Computed values

According to DFT (PBEsol), a (100)-oriented surface of Al₃In₂P₂As₃ (C2) (4.5 Å film) has a surface energy of 1.1 J/m2. At the PBEsol+SOC level, the (11-20) surface of LaCo2 (P6/mmm) (5.8 Å film) shows a surface energy of 1.7 J/m2.